First-principles data

Formula, Space group, System, Method, Result
Al₃NP₂, P3m1, -, MACE-MPA-0+D3(BJ) (machine-learned potential), energy of formation -0.64 eV/atom
PdNiGeSi, P2₁/m, -, r²SCAN+rVV10, density of states within about 0.2 eV of the Fermi level 0.333 states/eV per atom
ScTaPt2, Amm2, "(010) surface, 7.3 Å film", DFT-PBEsol, work function 4.06 eV
CuAl2-type Zr₂Ni, -, -, PW91, density of states within about 0.2 eV of the Fermi level 1.096 states/eV per atom